DFT-PBEsol run on TaRu3Al2 (space group #65) finished: formation energy = -0.67 eV/atom
DFT-r2SCAN run on K2Tl2SeS3 (space group #42) finished: formation energy = -0.80 eV/atom
DFT-PBEsol run on La2Ag2SiAl (space group #156) finished: formation energy = -0.44 eV/atom
PET-MAD-S 1.6 (machine-learned potential) run on Ba2BeAs2 (space group #36) finished: formation energy = -1.06 eV/atom
PBEsol+SOC run on Zr2MoSi6 (space group #21) (remark: doubtful: it includes the strain energy of another functional's geometry) finished: formation energy = -0.60 eV/atom
r²SCAN+D3(BJ) run on YAlGe (space group #63) finished: formation energy = -0.61 eV/atom
r²SCAN+rVV10 run on CaCuB (space group #187) finished: formation energy = 0.13 eV/atom
DFT-HSE06 run on AuInSe2 (space group #166) finished: formation energy = -0.42 eV/atom
DFT (LDA) run on PdNi2Ga (space group P4/mmm) finished: formation energy = -0.35 eV/atom
DFT-r2SCAN run on ordered In0.2Ga0.8Sb (space group #82) finished: formation energy = -0.23 eV/atom
rMS-RPBEl run on HfGeO4 (space group #65) finished: formation energy = -2.36 eV/atom
DFT-PBEsol run on ZrNiGeSi (space group Pmn21) finished: formation energy = -0.61 eV/atom
LAK run on Mg4Se3Te (space group Cm) (remark: doubtful: it includes the strain energy of another functional's geometry) finished: formation energy = -1.29 eV/atom
DFT-HSE06 run on RuCo3 (space group R-3m) finished: formation energy = -0.05 eV/atom
MACE-MPA-0+D3(BJ) (machine-learned potential) run on Mg2GeSiN4 (space group #82) finished: formation energy = -1.04 eV/atom
WC run on WRu3 (space group #59) (remark: doubtful: it includes the strain energy of another functional's geometry) finished: formation energy = -0.05 eV/atom
WC run on Lu2AlInO6 (space group #14) (remark: doubtful: it includes the strain energy of another functional's geometry) finished: formation energy = -3.10 eV/atom
RPA@r²SCAN run on K2HfH6 (space group #189) finished: formation energy = -0.38 eV/atom
MACE-MPA-0 (machine-learned potential) run on Sr2Cu2CdO2S2 (space group I4/mmm) finished: formation energy = -1.35 eV/atom
DFT-r2SCAN run on Nb4Si3GeSe4 (space group #121) (remark: doubtful: it includes the strain energy of another functional's geometry) finished: formation energy = -0.70 eV/atom
RPA@r²SCAN run on MgCN2 (space group R-3m) finished: formation energy = -0.67 eV/atom; vs experiment: formation enthalpy -61 kcal/mol (298 K)
DFT-HSE06 run on Bi2Sn3P6 (space group #160) finished: formation energy = 0.13 eV/atom
SOGGA run on Cd2OS (space group #62) (remark: doubtful: it relaxed to a cell whose proportions differ from the given one's by over 8%) finished: formation energy = -0.73 eV/atom
DFT-PBEsol run on Al5In3 (space group Amm2) finished: formation energy = 0.17 eV/atom
DFT-r2SCAN run on Sn7C (space group #215) finished: formation energy = 0.41 eV/atom
rSCAN run on NiAl (space group #156) finished: formation energy = -0.25 eV/atom; vs experiment: NiAl (CsCl type, Pm-3m): formation enthalpy -28.3 kcal/mol, or -0.614 eV/atom (298 K)
MACE-MPA-0 (machine-learned potential) run on LaLuScCu3 (space group #139) finished: formation energy = -0.23 eV/atom
DFT-PBEsol run on Ti3SbGa2N2 (space group #156) finished: formation energy = -0.87 eV/atom
DFT-PBEsol run on NiAg8 (space group #139) finished: formation energy = 0.08 eV/atom
DFT-r2SCAN run on NaMg4As3 (space group #166) finished: formation energy = -0.78 eV/atom
vdW-DF-C09 run on MgHg2Se2Te (space group #44) (remark: doubtful: it includes the strain energy of another functional's geometry) finished: formation energy = -0.47 eV/atom
MACE-MPA-0 (machine-learned potential) run on TaNb3Mo3Pt (space group Pmmm) finished: formation energy = -0.23 eV/atom